Task: estimate the HSE06 (relaxed in HSE06) result for oxygen vacancy in amorphous In–Zn–O (In:Zn = 1:5) (EF at the CBM, referenced to ½O₂) (remark: a learned potential made the glass; not checked against measurements; some of its traps are shallow in r2SCAN, and may ionise in a larger cell).
Answer: standard deviation over sites of the formation energy (charge 0) 0.21 eV

Q: What does r2SCAN ΔSCF give for a Hf atom (bonded to 5 O at 1.99 to 2.21 Å and 1 N at 2.17 Å; bonded to the added O; 2.2 Å into the monoclinic HfO2(010) from the electrode's outer plane) at interstitial O (2.1 Å into the monoclinic HfO2(010) from the electrode's outer plane) in a stack of monoclinic HfO₂(010) sandwiched between TiN(001) electrodes (remark: atoms' shifts narrowly missed their lab check; one small model of the interface; the stack has a lower, rebuilt form; includes a wider rearrangement of the stack; atoms move off their sites; without the defect, a final state screened by an electron from the metal, up to 1 eV under the poorly screened one; a final state screened by an electron from the metal, up to 1 eV under the poorly screened one; the frozen core made Hf's shifts 21% too large in test molecules)?
A: The core-level Hf 4f binding-energy shift (relative to the same atom without the defect) is -0.69 eV.

Task: estimate the HSE06 on r2SCAN geometries result for an O atom (bonded to 4 In; 3.25 Å from the defect) at an O vacancy (charge 0; the missing O was bonded to 3 In; nearest metals In at 1.9 Å, In at 2.4 Å, In at 3.1 Å, In at 3.7 Å and In at 3.8 Å) in glassy In₂O₃ (remark: such values missed their lab check; a learned potential made the glass; the structure isn't a minimum in HSE06; it may ionize in a larger cell; includes a lasting rearrangement of the glass).
Answer: quadrupole coupling C_Q of ¹⁷O -3.22 MHz

Q: What does LAK give for WAl₁₂ in #204 (DFT-r2SCAN optimised crystal structure)?
A: The ballistic conductance per area (across the (001) plane) is 0.318 ×10¹⁵ S/m², the ballistic conductance per area (across the (110) plane) is 0.332 ×10¹⁵ S/m² and the ballistic conductance per area (across the (111) plane) is 0.326 ×10¹⁵ S/m².

Q: What does HSE06 on r2SCAN geometries give for an O atom (of a hydroxyl; neighbours Ga at 2.09 Å (which has 5 O), In at 2.11 Å (5 O), Zn at 2.23 Å (5 O); H at 0.991 Å; 0.99 Å from the defect) at interstitial H (charge +1; as a hydroxyl; nearest metals In at 2.5 Å, Ga at 2.6 Å, Ga at 2.7 Å, Zn at 2.7 Å and In at 3.0 Å) in glassy InGaZnO₄ (remark: such values missed their lab check; a learned potential made the glass)?
A: The quadrupole coupling C_Q of ¹⁷O is -4.77 MHz and the field-gradient asymmetry η is 0.89.

Task: estimate the transition-state theory on r2SCAN+rVV10 result for the reaction Hf(NMe2)4 → C8H23HfN4* + H* (by C-H scission; Hf(NMe2)4 = tetrakis(dimethylamido)hafnium) at a full inhibitor layer of butanal (bound by butanal → C4H7O* + ½ H2; 4.0 per nm²), less one molecule per cell, on clean W(110) (1.48 nm² supercell, gas pressure 10 Pa) (remark: not checked against measurements; assumes that the H is carried off; with estimated vibrations).
Answer: log10 of the net rate per site in s⁻¹, ignoring competing reactions (150 °C) 0.0, log10 of the net rate per site in s⁻¹, ignoring competing reactions (250 °C) -1.3 and log10 of the net rate per site in s⁻¹, ignoring competing reactions (350 °C) -2.2

Q: What does r2SCAN+rVV10 give for monoclinic P21/c HfO₂ with 6.25% cation-site Er doping and 1.56% of O sites vacant for charge compensation (cell and ions relaxed to zero stress, single Hf₃₀Er₂O₆₃ SQS cell)?
A: The mean Bader charge of Er is 2.21 e, the mean Bader charge of Hf is 2.72 e and the mean Bader charge of O is -1.36 e.

Task: estimate the HSE06-D3//r2SCAN+rVV10 result for hexafluoroacetylacetone (enol) adsorbed on amorphous Si3N4 with 4.3 NH2 and 4.3 NH per nm² (intact molecule, surface coverage 0.86 nm^-2) (remark: not checked against measurements; one small patch, and a learned potential made the glass; the surface is metastable, as it has a lower form; at best metastable, as a reacted form is lower in r2SCAN+rVV10).
Answer: adsorption energy (negative if bound) -0.67 eV